Simulation summary

When In8GeSiO16 (P-1) is calculated with MACE-MPA-0+D3(BJ) (machine-learned potential), the formation energy per atom is -1.80 eV atom⁻¹.

When CuCo3 (P4/mmm, no. 123) is calculated with PBEsol, the formation energy per atom is 0.10 eV atom⁻¹.

We ran rev-vdW-DF2 on Al2SbF (P-6m2, no. 187) and found that its formation energy per atom is -0.65 eV atom⁻¹.

We ran PBE on lithium selenate (Li2SeO4) (Cmcm, no. 63) (remark: doubtful: it includes the strain energy of another functional's geometry) and found that its formation energy per atom is -1.37 eV atom⁻¹. Measurements on Li2SeO4 (R-3) find a formation enthalpy of -1127.7 kJ/mol (single crystal, 298.15 K, solution calorimetry).

When LuCN (C2/m, no. 12) is calculated with r²SCAN+SOC (remark: doubtful: it includes the strain energy of another functional's geometry), the formation energy per atom is -0.74 eV atom⁻¹.

When HfTaVN3 (P3m1) is calculated with PBEsol, the formation energy per atom is -1.38 eV atom⁻¹.

We ran LDA on Sn4S5Se3 (Cm, no. 8) (Cm order with 33% unlike pairs) and found that its formation energy per atom is -0.42 eV atom⁻¹.

We ran PET-OMAD-S+D3(BJ) (machine-learned potential) on Mg3Bi2S2Cl8 (C2/m, no. 12) and found that its formation energy per atom is -1.29 eV atom⁻¹.

When Li3Al2Bi2 (C2/m, no. 12) is calculated with PBEsol, the formation energy per atom is -0.21 eV atom⁻¹.

When WCrO6 (P4/mmm) is calculated with PBE, the formation energy per atom is -1.64 eV atom⁻¹.

When Sr2HfTaO6 (I4/m, no. 87) is calculated with r2SCAN, the formation energy per atom is -3.42 eV atom⁻¹.

When MgSnO2 (P3m1, no. 156) is calculated with vdW-DF2 (remark: doubtful: it includes the strain energy of another functional's geometry), the formation energy per atom is -1.94 eV atom⁻¹.

We ran LDA on SrMnTiSe4 (Imma, no. 74) (remark: doubtful: it includes the strain energy of another functional's geometry) and found that its formation energy per atom is -0.98 eV atom⁻¹.

We ran PET-OMat-S (machine-learned potential) on MgCuP (P-62m, no. 189) and found that its formation energy per atom is -0.43 eV atom⁻¹.

When In2NBr (P-6m2, no. 187) is calculated with PET-MAD-S 1.6 (machine-learned potential) (remark: doubtful: it includes the strain energy of another functional's geometry), the formation energy per atom is -0.12 eV atom⁻¹.

We ran LDA on CoNi2Ru (P3m1, no. 156) (remark: doubtful: it includes the strain energy of another functional's geometry) and found that its formation energy per atom is 0.13 eV atom⁻¹.

We ran MACE-MPA-0 (machine-learned potential) on SnGeSe4 (P-3m1, no. 164) (remark: doubtful: it includes the strain energy of another functional's geometry) and found that its formation energy per atom is -0.22 eV atom⁻¹.

We ran PET-OMat-S (machine-learned potential) on B1 sodium hydride and found that its formation energy per atom is -0.22 eV atom⁻¹. In the lab, it shows a formation enthalpy of -56.275 kJ/mol (298.15 K).

When Zn3SeTe2 (P3m1, no. 156) is calculated with PBE+D3(BJ), the formation energy per atom is -0.45 eV atom⁻¹.

When NbSSe (P-6m2, no. 187) (P-6m2 order with 5% unlike pairs) is calculated with r2SCAN (remark: doubtful: it includes the strain energy of another functional's geometry), the formation energy per atom is -1.07 eV atom⁻¹.

We ran vdW-DF-cx on TiWSi4 (Amm2, no. 38) and found that its formation energy per atom is -0.27 eV atom⁻¹.

When cubic zirconium carbide is calculated with PBEsol, the formation energy per atom is -0.94 eV atom⁻¹. In experiments on ZrC (Fm-3m), the formation enthalpy is -192 kJ/mol, or -0.995 eV/atom (face-centred cubic, 298 K).

When PtSTe (R3m, no. 160) is calculated with r²SCAN+rVV10 (remark: doubtful: it includes the strain energy of another functional's geometry), the formation energy per atom is -0.04 eV atom⁻¹.

When Sc3TaO7 (Cmmm, no. 65) is calculated with PBE, the formation energy per atom is -3.17 eV atom⁻¹.